At the HSE06@PBE level, β-quartz-type AlPO$_{4}$ (+2% biaxial strain in the (0001) plane) shows a theoretical smallest direct gap of 7.447 eV.